Formula & System & Theory & H–C interatomic distance for the new bond in the product structure [Å] \\
\hline
otherwise H-covered diamond(111) & reaction PH2* → PH* + H* (decomposition of an adsorbed fragment; the group's H moves to a surface C atom that is two bonds from its site) at two neighbouring top atoms (C-PH2 and bare C), 0.88 nm² cell & r2SCAN+rVV10 & 1.11 \\